When Ba3Sr (space group P63/mmc) is calculated with anisotropic Eliashberg theory in PBEsol, the anisotropic Eliashberg Tc is 0.3 K.
We ran r2SCAN+D4 on AlHTe2 (space group Pm) and found that its mean atomic volume is 27.9 A^3/atom.
We ran Boltzmann equation in PET-OMAD, on a structure that the potential relaxed and DFT didn't on Cs2BaHgSb2 (space group Pmc21) (temperature: 200) and found that its Tr(κL)/3 at 200 K (BTE, ML interatomic potential) is 0.56 W/(m K), its lattice thermal conductivity (LTC) along the highest-LTC direction, MLFF-based BTE, 200 K is 0.79 W/(m K), its Boltzmann-transport lattice thermal conductivity κl along the poorest-conducting direction at 200 K from a machine-learned force field is 0.41 W/(m K), its max/min LTC anisotropy at 200 K (MLIP-BTE) is 1.94, its isotropic average of κl at 200 K in the absence of isotopic disorder (MLFF-based Boltzmann transport calculation) is 0.56 W/(m K) and its average phonon linewidth as a percentage of frequency at 200 K from a BTE calculation with a machine learning potential (MLP) is 2.9 %.
When Sb1 Se1 Y1 (space group P4/nmm) is calculated with r²SCAN, the net magnetic moment μ is 0.00 Bohr magnetons per atom.